Formula, Space group, System, Method, Remark, Surface energy [J/m²]
Ta2B (ditantalum boride), "P-3m1, No. 164", (0001) face, r²SCAN, -, 2.64
N6Zr5(10-12) surface, "P63/mmc, No. 194", -, r²SCAN, -, 1.95
CsO8Pd2Rh2(100) surface, "P42/m, No. 84", -, r²SCAN, -, 0.61
skutterudite Co2Ge3S3(10-11) surface, -, NSP calculation, r²SCAN, -, 1.03
CsP2Ta(130) surface, "C2/c, No. 15", -, r²SCAN, -, 0.18
SSeSn2(011) surface, "Pmc21, No. 26", -, r2SCAN+rVV10, -, 0.38
Mg2WMoN4, Pmmn, (010) surface, r²SCAN, -, 2.66
N3NbTi2(111) surface, "P4/nmm, No. 129", -, r²SCAN, -, 1.46
O7W2(0001) surface, "R3, No. 146", -, r²SCAN, may be polar, 0.81
C5TiW4(071) surface, "Amm2, No. 38", -, r²SCAN, -, 3.18
BaCaO4(010) surface, "P21/c, No. 14", -, r²SCAN, -, 0.56
Mg7Te24Tl2Zn15(001) surface, "P1, No. 1", -, r²SCAN, -, 0.28
NaAgBeSiS4, Pc, (101) surface, r²SCAN, -, 0.41
MgNiO6Si2(010) surface, "P21/c, No. 14", -, r2SCAN+U, -, 1.18
Ni3GaGe2Si3, Imm2, "(100) surface, no spin", r²SCAN, -, 1.20
Mg2SnS4, Pnma, (121) surface, r²SCAN, -, 0.53